When Mo on the W site in NbWS<sub>2</sub>Se<sub>2</sub> [P3m1] (1 of 4 replaced) is calculated with rSCAN, the average DOS within approximately ±0.4 eV of the Fermi level is 0.371 states/eV per atom. When the (11-20) facet of VWCN [R3m] (4.6 Å thick film) is calculated with DFT (r2SCAN), the calculated bandgap energy is 0.00 eV. When Bi on the Ge site (next to 2 S and 1 Se) in a sheet of Ge<sub>2</sub>SSe (1 of 16 replaced) is calculated with DFT (r2SCAN), the calculated maximum bandgap in the neighbourhood of the Fermi energy is 0.943 eV and the calculated energy separation between the highest filled and lowest empty states is 0.000 eV. When a neutral In vacancy (next to 1 In and 3 Se) in In2SeS [R3m] (28-atom cell, from the pure elements) is calculated with PBE+rVV10L (remark: doubtful: it includes the strain energy of another functional's geometry), the formation enthalpy is 2.35 eV. We ran DFT (PBEsol) on a neutral Au vacancy in AuInSe<sub>2</sub> [R3m] (28 atoms/cell) (remark: doubtful: the average over energy may be far from the value at the Fermi level itself, and can even change the other way) and found that its average DOS within approximately ±0.4 eV of the Fermi level is 0.214 states/eV per atom. We ran DFT (r2SCAN) on the (111) facet of fluorite-type AuGa<sub>2</sub> (3.5 Å thick film) and found that its work function is 4.32 eV. We ran HSE06@PBE on a neutral Te vacancy (site 1 of 6) in a sheet of BiSb<sub>3</sub>Te<sub>6</sub> (20 atoms/cell) and found that its calculated maximum bandgap in the neighbourhood of the Fermi energy is 0.674 eV and its calculated energy separation between the highest filled and lowest empty states is 0.674 eV. When the (11-20) facet of V<sub>2</sub>CO [R-3m] (4.4 Å thick film) is calculated with DFT (PBEsol), the surface energy γ is 2.72 J/m2. We ran DFT (PBE) on a slab model of the (110) surface of GaSb (approximately 13 Å thick, with As on the outermost Sb sites) and found that its VBM depth below vacuum is 4.58 eV. When Al2PAs [R3m] is calculated with PET-OMAD-S+D3(BJ) (machine-learned potential), the cell volume per atom is 21.1 Å³ per atom. When W<sub>4</sub>SSe<sub>7</sub> [Cm] is calculated with r²SCAN+D3(BJ), the cell volume per atom is 20.3 Å³ per atom. We ran PBE+D3(BJ) on ZrTi<sub>2</sub>SnTe<sub>8</sub> [P2/m] and found that its average DOS within approximately ±0.4 eV of the Fermi level is 0.515 states/eV per atom.